According to r2SCAN50, Cs2CdS2 in Ibam, #72 (under biaxial strain of +0.8% in the (010) plane) has a calculated energy band gap of 5.7 eV. According to PBEsol, CsK4H5 in C2/m, #12 (under biaxial strain of -0.5% in the (001) plane) has a calculated energy band gap of 2.7 eV.